First-principles data

formula & symmetry & system & method & result \\
\hline
O$_{4}$TaTi & Cmmm, #65 & under biaxial strain of +1% in the (100) plane & PBEsol & lattice constant a 6.595 Å; lattice constant b 6.815 Å; lattice constant c 3.013 Å; density 7.180 g/cm³; mean distance to the nearest neighbour 2.005 Å; shortest distance from Ti to its first shell of neighbours 1.991 Å \\
CSi & P-6m2, #187 & - & r2SCAN & density of states within about 0.2 eV of the Fermi level 0.270 states/eV per atom; mean Fermi velocity 11.29 10⁵ m/s \\